hybrid DFT (HSE06) predicts that B4AsN3 in P-43m, No. 215 has an alloy formation enthalpy from the F-43m parent compounds BN and BAs of 719.6 meV atom⁻¹.